First-principles data

Crystal, Symmetry, Case, Theory, Remark, Result
Sc3NiZn2, Cmmm, "(100) surface, 11.6 Å film", HSE06, -, mean density of states in a window of roughly ±0.2 eV centred on EF 0.568 states/eV per atom
LaSF (112̄0), P6̄m2, 8.2 Å thick film, vdW-DF-cx, -, electron affinity χ 3.4 eV
Mg₂Zn₃Se₄Te (112̄0), R3m, 4.1 Å thick film, HSEsol+SOC, -, electron affinity χ 3.1 eV
Ba₂PtCu (112̄0), R3m, 8.9 Å thick film, r2SCAN+SOC, -, mean density of states in a window of roughly ±0.2 eV centred on EF 0.768 states/eV per atom
Pt₃PdSe₈, R3̄m, "nanosheet, 1-layer slab", HSE06+D3(BJ), -, calculated band gap 1.3 eV
Pd₁₃Tl₉, P3̄m1, "neutral vacancy on the palladium sublattice (V_Pd) (site 4 of 4), supercell of 44 atoms, under thallium-rich conditions", r2SCAN+SOC, doubtful: it includes the strain energy of another functional's geometry, defect formation energy 0.0 eV
CoPtCu, I4mm, -, r²SCAN, -, magnetic moment 0.7 Bohr magnetons per atom
Ag₅Al, P3̄m1, -, r²SCAN, -, unit cell dimension a 2.914 Å; lattice constant c 13.85 Å; ρ 9.233 g/cm3; average nearest-neighbor distance 2.829 Å; minimum nearest-neighbour distance 2.764 Å
Sc₂S₃, Fddd, "arsenic atom occupying a sulfur lattice site (As_S) (site 1 of 2), sublattice concentration 1/24", GGA-PBEsol, -, ΔE_sub 2.9 eV
Ru₃CoAl₄, Fmmm, -, BEEF-vdW, -, atomic volume 13 A^3/atom
KIn₅S₈, C2/m, "neutral vacancy on the indium sublattice (V_In) (site 1 of 3), 28-atom supercell", AM05, -, calculated width of the largest electronic gap close to EF 0.993 eV; calculated ε(lowest unoccupied) − ε(highest occupied) 0.000 eV
Sc2Se3, -, "Pb substituting for Sc in a sheet, 1 in 14", GGA-PBEsol, -, total magnetic moment per cell 1 Bohr magnetons; max. atomic spin moment ms 0.130 Bohr magnetons
PtAu₄Ag₄ (100), I4/mmm, 8.5 Å thick film, GGA-PBEsol, -, mean density of states in a window of roughly ±0.2 eV centred on EF 0.304 states/eV per atom
HfZrCN, P3m1, "(11-20) surface, 6.4 Å film", r²SCAN, -, average nearest-neighbor distance 2.144 Å; slab thickness between the outermost nuclei 4.842 Å; minimum nearest-neighbour distance 2.043 Å
Ti5Pt5Ge3Si2, Imm2, "neutral Pt-on-Si antisite, 30-atom cell, from the pure elements", GGA-PBEsol, doubtful, defect formation energy 2.7 eV
K₅AuP₂ (112̄0), R3̄m, 13.9 Å thick film, HISS+SOC, -, ionization potential (IP) 2.6 eV